Ta10NbV (C2/m) by DFT (r2SCAN) → mean distance from Nb to its 8 nearest neighbours 2.836 Å, mean distance from V to its 8 nearest neighbours 2.806 Å